With B3LYP-D4/C-PCM with 12 explicit outer waters, we obtain for Y(SO4)2(H2O)6⁻ (aq) (square antiprismatic, singlet, ligand bound by 2 sulfuryl O; ligand, in any protonation state: sulfate) a mean bond length from Y to the ligand's sulfuryl O of 2.296 Å, a mean bond length from Y to water of 2.435 Å, a number of hydrogen bonds donated to the outer waters of 7 and a number of hydrogen bonds accepted from the outer waters of 12.